ScAlN₂ in P4/mmm, #123 by PBE → E_f -1.39 eV atom⁻¹
MnSe in R-3m, #166, pressure: 6 GPa by PBE → lattice parameter a 3.725 Å, c lattice constant 9.086 Å, density 6.109 g/cc, average nearest-neighbor distance 2.630 Å, minimum first-shell distance around Se 2.630 Å, maximum distance from Se to its first-shell neighbors 2.630 Å; vs experimental value: MnSe (cubic, Fm-3m) at ambient pressure: density 5.45 g/cm³ (298 K)
W₂MoReSe₈ in Pm, #6 by LDA → E_f -0.44 eV atom⁻¹
WMoS₂Se₂, two-dimensional structure, under an in-plane biaxial strain of +0.8% by PET-OMAD-S (machine-learned potential) → lowest zone-center optical phonon frequency (negative if imaginary) 62.36 cm⁻¹